{"formula": "C14H16N8O4Pt", "sg": "P-1", "xc": "r²SCAN+rVV10", "gap slope with pressure [meV/GPa]": -32.1, "calculated gap slope with log volume [eV]": 0.41, "calculated least direct gap slope with log volume [eV]": 0.41, "hydrostatic bulk modulus [GPa]": 12.9}
{"formula": "T′-phase Nd2CuO4", "xc": "r²SCAN", "remark": "4f levels left out; 4f moments left out", "gap slope with pressure [meV/GPa]": 3.1, "calculated gap slope with log volume [eV]": -0.46, "calculated least direct gap slope with log volume [eV]": -0.24, "log moment slope with log volume": 0.12, "hydrostatic bulk modulus [GPa]": 147}
{"formula": "Ag2CoF6", "sg": "P2_1/c", "xc": "r²SCAN+U", "gap slope with pressure [meV/GPa]": -29.0, "calculated gap slope with log volume [eV]": 0.82, "calculated least direct gap slope with log volume [eV]": 0.59, "log moment slope with log volume": -0.05, "hydrostatic bulk modulus [GPa]": 28.5}
{"formula": "BiCuTeO6", "sg": "P2/c", "xc": "r²SCAN", "gap slope with pressure [meV/GPa]": -24.7, "calculated gap slope with log volume [eV]": 1.31, "calculated least direct gap slope with log volume [eV]": 1.29, "log moment slope with log volume": 0.29, "hydrostatic bulk modulus [GPa]": 53.2}
{"formula": "LaMoO4Br", "sg": "Pc", "xc": "r²SCAN", "gap slope with pressure [meV/GPa]": 45.1, "calculated gap slope with log volume [eV]": -3.12, "calculated least direct gap slope with log volume [eV]": -3.12, "hydrostatic bulk modulus [GPa]": 69.1}
{"formula": "Ta2O5", "sg": "C2/m", "xc": "r²SCAN+rVV10", "gap slope with pressure [meV/GPa]": -6.3, "calculated gap slope with log volume [eV]": 1.40, "calculated least direct gap slope with log volume [eV]": 3.63, "hydrostatic bulk modulus [GPa]": 222}
{"formula": "C16H20S2Si2", "sg": "P2_1/c", "xc": "r²SCAN+rVV10", "gap slope with pressure [meV/GPa]": -94.2, "calculated gap slope with log volume [eV]": 0.89, "calculated least direct gap slope with log volume [eV]": 0.56, "hydrostatic bulk modulus [GPa]": 9.5}
{"formula": "CaCuScTeS2", "sg": "Cmcm", "xc": "r²SCAN", "gap slope with pressure [meV/GPa]": 18.1, "calculated gap slope with log volume [eV]": -0.85, "calculated least direct gap slope with log volume [eV]": -0.85, "hydrostatic bulk modulus [GPa]": 46.7}
{"formula": "LiSbF6", "sg": "R-3", "xc": "r²SCAN", "gap slope with pressure [meV/GPa]": 28.6, "calculated gap slope with log volume [eV]": -0.46, "calculated least direct gap slope with log volume [eV]": -0.79, "hydrostatic bulk modulus [GPa]": 16.0}
{"formula": "Sr2Ge", "sg": "Fm-3m", "xc": "r²SCAN", "gap slope with pressure [meV/GPa]": -43.1, "calculated gap slope with log volume [eV]": 1.30, "calculated least direct gap slope with log volume [eV]": 1.30, "hydrostatic bulk modulus [GPa]": 30.1}
{"formula": "BaCoTeO5", "sg": "C2/c", "xc": "r²SCAN+U", "gap slope with pressure [meV/GPa]": 37.9, "calculated gap slope with log volume [eV]": -2.74, "log moment slope with log volume": 0.03, "hydrostatic bulk modulus [GPa]": 72.3}
{"formula": "P2Te3O11", "sg": "P21/c", "xc": "r²SCAN", "gap slope with pressure [meV/GPa]": -10.0, "calculated gap slope with log volume [eV]": 0.37, "calculated least direct gap slope with log volume [eV]": 0.37, "hydrostatic bulk modulus [GPa]": 37.2}
{"formula": "Ag2GaAlO4", "sg": "P-3m1", "xc": "r²SCAN", "gap slope with pressure [meV/GPa]": 17.0, "calculated gap slope with log volume [eV]": -2.78, "calculated least direct gap slope with log volume [eV]": -4.57, "hydrostatic bulk modulus [GPa]": 164}
{"formula": "SrB2Se6", "sg": "Cmce", "xc": "r²SCAN+rVV10", "gap slope with pressure [meV/GPa]": -145, "calculated gap slope with log volume [eV]": 3.88, "calculated least direct gap slope with log volume [eV]": 1.73, "hydrostatic bulk modulus [GPa]": 26.7}
{"formula": "Mg6MnVO8", "sg": "P4/mmm", "xc": "r²SCAN+U", "gap slope with pressure [meV/GPa]": 33.6, "calculated gap slope with log volume [eV]": -5.63, "log moment slope with log volume": 0.13, "hydrostatic bulk modulus [GPa]": 168}
{"formula": "C7H5BrN2", "sg": "P2_1/c", "xc": "r²SCAN+rVV10", "gap slope with pressure [meV/GPa]": -119, "calculated gap slope with log volume [eV]": 1.34, "calculated least direct gap slope with log volume [eV]": 1.29, "hydrostatic bulk modulus [GPa]": 11.3}